Computed values

HSE06 gives Cd at the In position (Cd_In) in tetragonal In1 Ru2 Ta1 (space group P4/mmm) (1 in 8) a calculated HOMO-LUMO energy gap ΔEHL of 0.000 eV.
DD-RSH-CAM gives Na substituting for Ba in Ba3W2O9 (space group R-3c) (1 in 6) a calculated HOMO-LUMO energy gap ΔEHL of 4.438 eV, a total magnetic moment per cell of 1 μB and a highest spin moment of any atom of 0.849 μB.